{"compound": "cubic BaSrHfTiO6", "space_group": "F-43m, No. 216", "system": "neutral antisite Sr on the Hf sublattice, 40-atom cell", "method": "PBE", "average displacement of first-nearest-neighbor atoms away from the defect site [Å]": 0.184, "max. displacement of host atoms [Å]": 0.639}
{"compound": "orthorhombic ordered Sn0.5Ge0.5O2", "space_group": "Cmmm, No. 65", "system": "neutral Sn vacancy, 24-atom cell", "method": "PBEsol", "average displacement of first-nearest-neighbor atoms away from the defect site [Å]": 0.040, "max. displacement of host atoms [Å]": 0.149}